amorphous SiO$_{2}$ surface carrying 4.1 × 10¹⁴ OH/cm², band of the antisymmetric C-H stretch of CH3 bonded to N (the highest in wavenumber of 3 such; one mode per cell) at the reacting site before the step O-H* + (O)2Hf(NEtMe)2* → (O)3Hf(NEtMe)* + HNEtMe (earlier: Hf(NEtMe)4 binds at O-H and loses NEtMe as HNEtMe, then the grafted group loses NEtMe as HNEtMe to another O-H), 1.5 nm² per periodic cell
functional: r²SCAN+rVV10
remark: one small patch, and a learned potential made the glass
mean length of the stretching bonds: 1.091 Å
Cartesian force constant between the bond's two atoms (along the bond): 30.2 eV/Å²